Calculated properties

[rev-vdW-DF2] AuAlH4 [Cmmm]: density of electronic states g(E) within roughly 0.2 eV on either side of the Fermi level = 0.015 states/eV per atom